one W atom on free-standing monolayer 1H-WS2 with a vacancy of one W and all its six S neighbours | RPBE on r2SCAN+rVV10 geometries (remark: not checked against measurements; the empty opening is metastable; assumes that the spin changes freely; leaving the opening costs more) | out-of-plane migration barrier through the layer from the landing site 0.43 eV
the reaction BF3* → BF2* + F* on Rh(111) | r2SCAN+rVV10//rev-vdW-DF2 (remark: not checked against measurements; the slab's lower magnetic state isn't used) | reaction energy E_rxn, non-interacting separate adsorbates 0.79 eV
amorphous In-Ga-Zn oxide (In:Ga:Zn = 1:1:2), O atom (neighbours Zn at 1.94 Å (which has 5 O), Zn at 1.97 Å (4 O), Zn at 2.12 Å (4 O), In at 2.14 Å (4 O); 3.42 Å from the defect) at an O vacancy holding two H (charge +1; as H2; the missing O was bonded to 2 In and 2 Zn; nearest metals In at 2.1 Å, Zn at 2.3 Å, In at 2.6 Å, Zn at 3.0 Å and Ga at 3.4 Å) | LAK on r2SCAN geometries (remark: a learned potential made the glass; it may ionize in a larger cell; this form is never the stable one in HSE06) | atomic s spin population ρ_s in the PAW sphere 0.009 electrons | p component of the local spin magnetization in the PAW sphere 0.075 electrons
amorphous In-Ga-Zn oxide (In:Ga:Zn = 4:2:3), In atom (with a share of the trapped electrons; neighbours O at 2.10, 2.16, 2.20 and 2.56 Å; nearest metal In at 2.83 Å; 5.02 Å from the defect) at interstitial H (charge -1; as a hydroxyl; nearest metals Ga at 2.4 Å, Zn at 2.6 Å, Zn at 2.8 Å, In at 2.9 Å and Ga at 3.0 Å) | HSE06 on r2SCAN geometries (remark: such values missed their lab check, which had only other elements; a learned potential made the glass; metals trap two of the electrons, and in HSE06 such forms are almost never as stable as charge +1) | ¹¹⁵In nuclear quadrupole coupling constant (C_Q) -183 MHz | asymmetry parameter η of the electric field gradient tensor 0.67
gaseous Ni(CO)3(NH3), name: amminetricarbonylnickel | ωB97M-V//ωB97X-D3(BJ) (remark: not checked against measurements) | adiabatic EA (anion relaxes to weakly associated fragments) 0.56 eV | vertical detachment energy (VDE) of the anion as a loosely bound fragment complex 1.22 eV
the gas-phase reaction WCl5(OMe) → WCl5 + OMe | PBE0-D3(BJ) | W-O bond length to the leaving ligand in the reactant 1.814 angstrom | summed Wiberg-Mayer bond order to the departing ligand 1.13 | reciprocal of the compliance constant of the bond that breaks 467 N/m | Bader charge of the leaving ligand in the reactant -0.34 e | vertical bond dissociation energy, electronic energy only 389 kJ/mol
AlMe2Cl adsorbed on β-Si3N4(0001) with 6.0 OH and 6.0 NH per nm², coverage 0.67 × 10¹⁴ cm⁻², molecular state | CCSD(T)-corrected RPA+rSE//r2SCAN+rVV10 (remark: not checked against measurements; counts from the monomer, though the vapour can be largely dimers; the surface is metastable, as it has a lower form; a bond of the surface opens) | ΔE_ads (negative means binding) -1.46 eV
antiperovskite Sc₃AlC (space group Pm3̄m, no. 221), DFT-r2SCAN optimised crystal structure | DFT-r2SCAN (remark: its Fermi surface is small, so slight doping could change this greatly) | areal ballistic conductance for transport normal to the (001) plane 0.0484 ×10¹⁵ S/m² | areal ballistic conductance for transport normal to the (110) plane 0.0442 ×10¹⁵ S/m² | areal ballistic conductance for transport normal to the (111) plane 0.0449 ×10¹⁵ S/m²
a-InGaZnO₄ model prepared by cooling at 270 K/ps, O atom (neighbours Ga at 1.89 Å (which has 4 O), Zn at 1.99 Å (4 O), Zn at 2.02 Å (4 O), Ga at 2.08 Å (5 O)), defect-free, melt-quenched sample 8 | DFT-r2SCAN (remark: not checked against measurements; a learned potential made the glass) | initial-state ΔBE(O 1s) vs. the O mean in the defect-free film 0.24 eV
a free-standing (001) film of 4 cation layers cut from tetragonal (P42/nmc) Hf0.5Zr0.5O2, indexed on a 3.6 × 3.6 × 5.2 Å cell, Hf and Zr in alternate planes, bare | one-shot HSE06 on r2SCAN+rVV10 orbitals and geometries (remark: this method missed its lab check; it may have no barrier to the lower form; only metastable; the k-mesh can miss a band edge) | ionization energy (IE) from the bulk VBM to the mean vacuum level of the two faces 8.80 eV
SiH₄(ads) on Co(0001) | rev-vdW-DF2 (remark: this method missed its lab check on binding energies; some starts fell apart, so it may be short-lived) | free energy of adsorption with harmonic vibrational contributions at 200 °C and 10 Pa -0.92 eV | free energy of adsorption with harmonic vibrational contributions at 300 °C and 10 Pa -0.71 eV | free energy of adsorption with harmonic vibrational contributions at 400 °C and 10 Pa -0.50 eV
gas-phase dissociative ionization e⁻ + SiH3(NHtBu) → SiH2(NHtBu)⁺ + H + 2 e⁻ | r2SCAN-D4//ωB97X-D3(BJ) (remark: not checked against measurements) | reaction threshold energy from thermochemistry at 0 K 9.94 eV
wurtzite GaN (space group P63mc), interstitial Ru, net spin 1 μB at charge +1 and 0 μB at charge 0, in a metastable form at charge 0 | DD-r2SCAN (remark: one charge is never the lowest (negative U); the carrier changes its orbital on the way; from an extrapolated curve; such barriers missed their lab check, and real ones can be far lower) | classical electron-capture energy barrier from the crossing of the configuration-coordinate curves, initial charge +1 0.30 eV | Marcus barrier for electron capture in charge state +1 0.25 eV | classical hole capture barrier at charge 0 from the configuration coordinate diagram 1.79 eV | E_b (Marcus), hole capture, q = 0 0.95 eV
gas-phase reaction chd → cyclo[CH2CHCHCHCHCH] + H, chd: 1,3-cyclohexadiene | CCSD(T)//PBE0-D3(BJ) | enthalpy of reaction at 298 K 317.6 kJ/mol
an extra C atom in amorphous Ta36Si14N50, mean over cells, no tunneling | RPBE + harmonic transition-state theory on rescaled r2SCAN geometries and vibrations (remark: not checked against measurements; the glass itself settled at a site, which makes this unsure; mostly host atoms move at a saddle, so the prefactor is poor; for H in metallic glasses such barriers are mostly above the measured ones; a learned potential made the glass; may be off by several orders of magnitude) | log₁₀ D (D in m²/s) at 25 °C -51.1 | log₁₀ D (D in m²/s) at 100 °C -42.2 | log₁₀ D (D in m²/s) at 400 °C -26.3
otherwise H-terminated Si(001)-(2×1), reaction SiCl4(g) → SiCl3* + Cl* (dissociative adsorption; SiCl3 goes to the Ge atom and Cl to the Si atom) at neighbouring atoms of two dimers in one row (bare Si and bare Ge), 2.36 nm² surface cell | transition-state theory on r2SCAN+rVV10 (remark: this method missed its lab check on barriers) | log10 of the rate coefficient in s⁻¹ for crossing the barrier out of the adsorbed state at 800 °C 10.5 | log10 of the rate coefficient in s⁻¹ for crossing the barrier out of the adsorbed state at 1000 °C 10.8
ruthenium metal (space group P6₃/mmc, no. 194), tensile axis ∥ [21̄1̄0], all other σ_ij = 0 | DFT-r2SCAN | elastic modulus E in the small-strain limit 512 GPa
a free-standing (001) film of 6 cation layers cut from polar orthorhombic (Pca21) ZrO2, polar axis c, at -1.5% biaxial strain, with 1 × (OH⁻ added on the positive face and H⁺ added on the negative face) per 26 Å² cell | r2SCAN+rVV10 (remark: not checked against measurements) | cation interlayer distance d_1,2, counted from the positive polar face 2.480 angstrom | cation interlayer distance d_2,3, counted from the positive polar face 2.559 angstrom | cation interlayer distance d_3,4, counted from the positive polar face 2.558 angstrom | cation interlayer distance d_4,5, counted from the positive polar face 2.577 angstrom | cation interlayer distance d_5,6, counted from the positive polar face 2.546 angstrom
isolated neutral Ga–Ga diatomic system, lowest-lying state found, unrestricted orbitals | scalar-relativistic r2SCAN | ⟨S^2⟩ at 1.2 Å separation 2.01 | ⟨S^2⟩ at 1.3 Å separation 2.01 | ⟨S^2⟩ at 1.4 Å separation 2.01 | ⟨S^2⟩ at 1.5 Å separation 2.01 | ⟨S^2⟩ at 1.6 Å separation 2.01 | ⟨S^2⟩ at 1.8 Å separation 2.01
H interstitial in amorphous Ga₂O₃, mean value over samples | HSE06 + transition-state theory with r2SCAN prefactors (remark: a learned potential made the glass; the activation energy is too high, to judge by measurements) | log₁₀(D / cm² s⁻¹) at 100 °C for E_F = E_CBM, including trapping at q = -1 -21.1 | log₁₀(D / cm² s⁻¹) at 200 °C for E_F = E_CBM, including trapping at q = -1 -16.9 | log₁₀(D / cm² s⁻¹) at 300 °C for E_F = E_CBM, including trapping at q = -1 -14.2 | log₁₀(D / cm² s⁻¹) at 400 °C for E_F = E_CBM, including trapping at q = -1 -12.2
B at the Σ9 (114)[1-10] symmetric tilt grain boundary in bcc Mo, one solute atom per 0.84 nm² | DFT-r2SCAN (remark: not checked against measurements) | free-surface segregation energy of an interstitial solute in bulk molybdenum (Mo), solute at its post-cleavage position without relocation (negative if favourable) -2.97 eV
polar o-phase (Pca21) HfO₂ (101) film with 8 layers of metal ions and vacuum on both sides, polar c axis, 1×2 supercell, 1 OH⁻ adsorbed on the positive surface and as many H⁺ on the negative surface per 73 Å² cell | LDA on r2SCAN+rVV10 geometries (remark: not checked against measurements; includes the effect of the field from its faces' net charge) | surface excess energy per unit area relative to the parent crystal and gaseous H₂O at 0 K, averaged over both sides 1.773 J/m^2 | energy with respect to the bulk monoclinic (P21/c) phase and isolated H₂O at 0 K 552.0 meV per cation | reaction energy relative to the bare film per pair of charges added to the surfaces, with uptake of H₂O (negative if favorable) -3.936 eV
RuAl(110) (clean surface), C atom (bonded to 3 H and Si; one of 3 alike) of intact adsorbed SiMe3(NMe2), adsorbed at a surface density of 1.00 × 10¹⁴ per cm² | r2SCAN ΔSCF on r2SCAN+rVV10 geometries (remark: its lab check passed, but had no case like this; the hole is probably overscreened in this small cell; a charge-transfer final state, so the main line may lie higher) | Fermi-referenced C 1s XPS binding energy calibrated to a single measured peak 285.17 eV
gaseous InMe(OMe), name: methoxo(methyl)indium | binary-encounter-Bethe (BEB) theory on Hartree-Fock orbitals with an ωB97M-V threshold (remark: not checked against measurements) | total electron-impact ionization cross section at 8 eV 0.0649 Å² | total electron-impact ionization cross section at 10 eV 0.371 Å² | total electron-impact ionization cross section at 12 eV 0.886 Å² | total electron-impact ionization cross section at 15 eV 1.94 Å² | total electron-impact ionization cross section at 20 eV 4.31 Å² | total electron-impact ionization cross section at 30 eV 7.66 Å²
tetragonal (P42/nmc) phase of ZrO₂ doped with Fe on 18.8% of cation sites, with 4.69% of the O sites vacant for charge compensation, zero external stress, random alloy modelled by one Zr₂₆Fe₆O₆₁ SQS | HSE06 on r2SCAN+rVV10 geometries (remark: not checked against measurements; the tetragonal cell is distorted, and is tetragonal only on average; an electronic state is unsure) | E_HOMO − E_HOMO(polar Pca2_1 phase), anion-aligned -0.08 eV | lowest unoccupied level relative to that of the polar Pca21 phase, aligned at the anions 0.02 eV
NiAl (CsCl structure) Σ3 (112)[11̄0] STGB containing interstitial C, number of solute atoms per unit GB area = 4.98 nm⁻² | r2SCAN + Landauer transport (remark: this method missed its lab check on pure metals' clean boundaries) | segregation-induced change in GB specific resistance 0.504 fΩ m² | ASR (area-specific resistance) 0.794 fΩ m² | mean electron reflection probability 45.4 % | specific Landauer conductance (per unit area) 0.5716 ×10¹⁵ S/m²
gas-phase reaction Bi(OH) → Bi + OH | a collision-limit estimate on ωB97M(2)//PBE0-D3(BJ) (remark: not checked against measurements) | log10 of the upper-bound first-order rate constant (s⁻¹) in the high-pressure limit at 200 °C -14.2 | log10 of the upper-bound first-order rate constant (s⁻¹) in the high-pressure limit at 300 °C -9.1 | log10 of the upper-bound first-order rate constant (s⁻¹) in the high-pressure limit at 400 °C -5.5
gas-phase dissociative ionization e⁻ + Hf(NMe2)3(OiPr) → Hf(NMe2)3⁺ + OiPr + 2 e⁻ | B2GP-PLYP-D3(BJ)//ωB97X-D3(BJ) (remark: not checked against measurements) | reaction threshold energy from thermochemistry at 0 K 10.65 eV
a free-standing (11-20) film of 10 cation layers cut from wurtzite (P63mc) AlN, with 1 H2O taken up on each face per 27 Å² cell | r2SCAN+rVV10 (remark: not checked against measurements) | interlayer spacing between cation layers 1 and 2 (numbered from the surface, averaged over both faces) 1.457 angstrom | interlayer spacing between cation layers 2 and 3 (numbered from the surface, averaged over both faces) 1.569 angstrom | interlayer spacing between cation layers 3 and 4 (numbered from the surface, averaged over both faces) 1.552 angstrom | interlayer spacing between cation layers 4 and 5 (numbered from the surface, averaged over both faces) 1.550 angstrom | interlayer spacing between cation layers 5 and 6 (numbered from the surface, averaged over both faces) 1.553 angstrom
a free-standing (001) film of 8 cation layers cut from anatase (I41/amd) TiO2, bare | PBEsol on r2SCAN+rVV10 geometries (remark: not checked against measurements) | specific surface energy (mean of both faces) 1.10 J/m^2 | abs(E_vac(top face) − E_vac(bottom face)) 0.00 eV
Ca-Ni-Sn compound CaNi₄Sn₂ (space group I4/mcm, no. 140), DFT-r2SCAN optimised crystal structure | LAK + Boltzmann transport with a constant mean free path (remark: not checked against measurements) | orbital contribution to the transverse MR ratio (3-axis avg., B·λ = 100 T·nm) 3.4 % | orbital contribution to the transverse MR ratio (3-axis avg., B·λ = 1000 T·nm) 55 % | three-axis-averaged longitudinal orbital magnetoresistance at Bλ = 100 T·nm 1.6 % | three-axis-averaged longitudinal orbital magnetoresistance at Bλ = 1000 T·nm 25 %
a Si vacancy near the interface of SiO2 on Si0.75Ge0.25(001) strained to Si, 3.3 Å into the Si0.75Ge0.25 from interface 2, at a site bonded to 1 Ge + 3 Si, Fermi level at the VBM of Si0.75Ge0.25, against Si | DFT-HSE06 (remark: one site in one model; the defect moves or rebonds away from this site; a lower state of another sort isn't counted; not converged with the cell's size; not checked against measurements) | formation energy of the defect with charge q = +2 3.37 eV